When oxygen-site nitrogen (N_O) (2-fold site) in VBaO3Cl in Pnma, orthorhombic (1/24 substitution) is calculated with DFT (r2SCAN), the substitution energy is 5.06 eV. We ran mBEEF on iridium-site platinum (PtIr) in IrMgP in P21/c, monoclinic (1/8 substitution) and found that its substitution energy is -0.09 eV. We ran DFT (r2SCAN) on niobium-site aluminum (AlNb) (7-fold site) in Nb5Se4 in I4/m, tetragonal (1/15 substitution) and found that its substitution energy is 1.43 eV. When palladium-site indium (InPd) (site 1 of 4) in Sn2CuPd9 in P4/mmm, tetragonal (1/18 substitution) is calculated with DFT-PBEsol, the substitution energy is -1.72 eV. When carbon-site bromine (BrC) in 2H-silicon carbide (1/36 substitution) is calculated with hybrid DFT (HSE06), the substitution energy is 9.13 eV. We ran hybrid DFT (HSE06) on palladium-site gold (AuPd) (14-fold site) in Pd3B in Pnma, orthorhombic (1/24 substitution) and found that its substitution energy is 0.69 eV. We ran hybrid DFT (HSE06) on Cd substituting for Zn (site 1 of 4) in Zn6SeTe5 in Pmm2 (1 in 12) and found that its substitution energy is 0.14 eV. We ran DFT-PBEsol on Pb substituting for Ag (next to 12 Ag) in Ag3Cu2 in R-3m (1 in 21) (remark: doubtful) and found that its substitution energy is 0.59 eV.